At the HSE06 on r2SCAN geometries level, an In atom (bonded to 6 O; to 5 O without the defect; 3.98 Å from the defect) at interstitial H (charge +1; as a hydroxyl; nearest metals In at 2.4 Å, In at 2.5 Å, In at 2.6 Å, In at 2.8 Å and In at 3.3 Å) in amorphous In-Zn oxide (In:Zn = 5:1) (remark: such values missed their lab check, which had only other elements; a learned potential made the glass) shows a QCC C_Q for In-115 of 268 MHz. According to HSE06 on r2SCAN geometries, an In atom (bonded to 6 O; 3.83 Å from the defect) at interstitial H (charge -1; as a hydroxyl; nearest metals Ga at 2.3 Å, In at 2.6 Å, Ga at 2.7 Å, In at 3.0 Å and Ga at 3.5 Å) in amorphous In-Ga oxide (In:Ga = 2:1) (remark: such values missed their lab check, which had only other elements; a learned potential made the glass; it may ionize in a larger cell; metals trap two of the electrons, and in HSE06 such forms are almost never as stable as charge +1; includes a lasting rearrangement of the glass) has a QCC C_Q for In-115 of -161 MHz. According to r2SCAN, an In atom (bonded to 5 O; 2.72 Å from the defect) at interstitial H (charge -1; as a hydroxyl; nearest metals Zn at 2.3 Å, In at 2.6 Å, In at 2.7 Å, In at 2.8 Å and Ga at 2.9 Å) in a-InGaZnO4 at a low density of 4.75 g/cm³ (remark: such values missed their lab check, which had only other elements; a learned potential made the glass; metals trap two of the electrons, and in HSE06 such forms are almost never as stable as charge +1; includes a lasting rearrangement of the glass) has a QCC C_Q for In-115 of -181 MHz and a quadrupolar asymmetry parameter η_Q of 0.46. According to r2SCAN, an In atom (bonded to 5 O; to 6 O without the defect; 2.66 Å from the defect) at an O vacancy (charge +2; the missing O was bonded to 4 In; nearest metals In at 2.2 Å, In at 2.3 Å, In at 2.3 Å, In at 2.7 Å and In at 3.6 Å) in In2O3 in the amorphous state (remark: such values missed their lab check, which had only other elements; a learned potential made the glass; includes a lasting rearrangement of the glass) has a QCC C_Q for In-115 of 350 MHz and a quadrupolar asymmetry parameter η_Q of 0.56.